Computed values

InGaZnO4 (amorphous), O atom (bonded to 1 In, 1 Ga and 1 Zn; 1.78 Å from the defect) at interstitial H (charge +1; as a hydroxyl; nearest metals Zn at 2.3 Å, Ga at 2.4 Å, Zn at 2.8 Å, In at 3.0 Å and Ga at 3.1 Å)
functional: HSE06 on r2SCAN geometries
remark: such values missed their lab check; a learned potential made the glass; the structure isn't a minimum in HSE06; includes a lasting rearrangement of the glass
¹⁷O quadrupole coupling constant (C_Q): 3.11 MHz